Simulation summary

Compound	Symmetry	Theory	Remark	Energy of mixing ΔE_mix (reference states: NaSbTe2 and NaSbSe2, both in space group R-3m) [meV/atom]
NaSbTeSe	P2/m	PW91	doubtful: it includes the strain energy of another functional's geometry	26.10